* Tl4InF5 (I4): r2SCAN mean Bader atomic volume of thallium 28.2 Å^3, mean Bader atomic volume of indium 21.5 Å^3, mean Bader atomic volume of fluorine 14.2 Å^3
* Ba8CuGa2 (C2/m): r2SCAN mean Bader atomic volume of barium 40.2 Å^3, mean Bader atomic volume of copper 50.9 Å^3, mean Bader atomic volume of gallium 52.7 Å^3